adsorbed CH3 on the hydroxylated (-111) surface of monoclinic ZrO2, with 4.5 bridging OH groups per nm² (coverage 0.75 per nm², intact) was studied in r2SCAN+rVV10, where its shortest bond from adsorbate C to surface Zr equals 2.86 Å and its largest change in C-H bond length on adsorption equals 0.005 Å. Within r2SCAN+rVV10, monoclinic Hf0.5Zr0.5O2 (P21/c) with uncompensated O vacancies on 4.69% of O sites (stress-free, one quasi-random Hf16Zr16O61 cell) is found to have an effective coordination number of Hf of 6.7, a mean bond length of Hf of 2.128 Å, an effective coordination number of Zr of 6.1, a mean bond length of Zr of 2.135 Å, an effective coordination number of O of 3.4 and a mean bond length of O of 2.132 Å. Within ωB97M-V//ωB97X-D3(BJ), the gas-phase ligand exchange Si(CH3)3(N(CH3)2) + SiH2Cl2 → SiCl(CH3)3 + SiH2ClN(CH3)2 is found to have a Eckart tunneling factor at the highest transition state (100 °C) of 1, a Eckart tunneling factor at the highest transition state (200 °C) of 1, a Eckart tunneling factor at the highest transition state (300 °C) of 1 and a Eckart tunneling factor at the highest transition state (400 °C) of 1. Bis(tert-butylimido)bis(dimethylamido)molybdenum adsorbed on Cu2O(100) with 5.6 bridging OH per 100 Å² (model for the native oxide on copper) (1.43 nm² cell) was studied in transition-state theory on HSE06-D3(BJ)//r2SCAN+rVV10 (remark: not checked against measurements), where its Arrhenius activation energy of molecular desorption (250 °C) equals 1.36 eV, its log10 of the rate constant of molecular desorption in s⁻¹ (150 °C) equals 4.6, its log10 of the rate constant of molecular desorption in s⁻¹ (250 °C) equals 7.8, its log10 of the rate constant of molecular desorption in s⁻¹ (350 °C) equals 9.9 and its log10 of the rate constant of molecular desorption in s⁻¹ (450 °C) equals 11.4. Within HISS, a near-interface Ga vacancy in an a-Al2O3/a-InGa3Zn2O8 stack (2.2 Å into the amorphous InGa3Zn2O8 from interface 1) (remark: one site in one model; a metastable level in HSE06; the defect moves or rebonds away from this site; includes a wider rearrangement of the stack; the same calculation in HSE06 missed its lab check) is found to have a transition level above valence band of amorphous InGa3Zn2O8 (-1/-2) of 2.58 eV. Within r2SCAN+rVV10, SiH4 on the bare platinum (111) surface (coverage 0.94 per nm², reacted: split into SiH (on Pt) and 3 × H (on Pt), 3 Si-H bonds opened) is found to have a shortest bond from adsorbate Si to surface Pt of 2.27 Å and a shortest bond from adsorbate H to surface Pt of 1.84 Å. An ordered monolayer of the thiol C12H26S (R-SH → RS* + H*, R = dodecyl, H* on a surface anion) on clean TiO2 anatase (101) (2.58 molecules per nm², 1 per cell) was studied in rev-vdW-DF2 (remark: this kind of calculation missed its lab check; protons moved, so the layer isn't quite the equation's product), where its monolayer thickness (from the uncoated surface's top atom to the molecules', not counting H) equals 8.6 Å. Within rev-vdW-DF2 with HSE06 band edges, the F_O defect in tetragonal rutile tin dioxide (with the pure elements as reservoirs) (remark: not checked against measurements) is found to have a formation energy with Fermi level in mid gap of -1.69 eV and a most stable charge with Fermi level in mid gap of 1 e. Within rev-vdW-DF2, the reaction RhH(PF3)4(g) + SiH3N(CH3)2(g) → RhSi(s) + 4 PF3(g) + CH3NCH2(g) + 5/2 H2(g) (remark: this method missed its lab check, putting depositions too far uphill) is found to have an electronic reaction energy of 1.58 eV, a reaction free energy with each gas at 1 bar (200 °C) of -2.60 eV, a reaction free energy with each gas at 1 bar (300 °C) of -3.36 eV and a reaction free energy with each gas at 1 bar (400 °C) of -4.12 eV. antipolar orthorhombic (Pbca) Hf0.5Zr0.5O2 with Pb on 3.12% of the cation sites and compensating vacancies on 1.56% of the O sites (stress-free, one quasi-random Zr16Hf15PbO63 cell) was studied in HSE06 on r2SCAN+rVV10 geometries (remark: not checked against measurements), where its highest filled level relative to the polar Pca21 phase's (aligned at the anions) equals 0.00 eV and its lowest empty level relative to the polar Pca21 phase's (aligned at the anions) equals 0.05 eV. The initial uptake of bis(ethylcyclopentadienyl)ruthenium after the inhibitor (dimethylamino)trimethylsilane (100 Pa; a full layer wherever it stays) on bare Ru(0001) versus 4H-SiC(0001), with one H on each top Si atom (precursor at 10 Pa) was studied in transition-state theory on r2SCAN+rVV10 (no better than guessing on published processes) (remark: this method missed its lab check on sticking probabilities; first steps on ideal surfaces, not a film's selectivity; this approach missed its lab check on selectivity; uptake on H-terminated SiC is rough; uptake on Ru(0001) is rough), where its log10 of the uptake rate on Ru(0001) over that on H-terminated SiC (150 °C) equals 33.3, its log10 of the uptake rate on Ru(0001) over that on H-terminated SiC (250 °C) equals 26.5 and its log10 of the uptake rate on Ru(0001) over that on H-terminated SiC (350 °C) equals 22.0. Within transition-state theory with Eckart tunneling on ωB97M-V//ωB97X-D3(BJ), the gas-phase protolysis SiHCl3 + (CH3)2NNH2 → SiHCl2NHN(CH3)2 + HCl (remark: this method missed its lab check on rates) is found to have a log10 of the rate constant in cm³ molecule⁻¹ s⁻¹ (100 °C, high-pressure limit) of -22.2, a log10 of the rate constant in cm³ molecule⁻¹ s⁻¹ (200 °C, high-pressure limit) of -20.8, a log10 of the rate constant in cm³ molecule⁻¹ s⁻¹ (300 °C, high-pressure limit) of -19.8 and a log10 of the rate constant in cm³ molecule⁻¹ s⁻¹ (400 °C, high-pressure limit) of -19.1.